Computed values

| Compound | Symmetry | Method | Average distance from the In site to its 3 nearest neighbors [Å] |
|---|---|---|---|
| monoclinic In4Al2Sr3 | C2/m | DFT (PBEsol) | 2.853 |